c-In₂O₃, lanthanum at the indium position, C2 site of the In sublattice, net charge +2 by r2SCAN meta-GGA → distance from La to O (the 2 nearest O) 2.31 Å, distance from La to O (the 3rd to 4th nearest O) 2.33 Å, distance from La to O (the 5th to 6th nearest O) 2.35 Å